Simulation summary

Crystal; Space group; Theory; D(E) averaged from about 0.2 eV below to about 0.2 eV above EF [states/eV per atom]
trigonal AlIn2As3; P-3m1; DFT-PBEsol; 0.509